a Si vacancy near the interface of SiO2 on Si(001) under 1.5% biaxial tension (d = 2.1 Å into Si from interface 1, 4 bonded Si neighbours) was studied in HSE06 (remark: one site in one model; the defect moves or rebonds away from this site; includes a wider rearrangement of the stack; its rebonding leaves an atom further out short of a bond; this method missed its lab check), where its spacing of the (q/q−1) and (q+1/q) charge transition levels, U_eff = ε(q/q−1) − ε(q+1/q), at q = 0 equals 0.57 eV.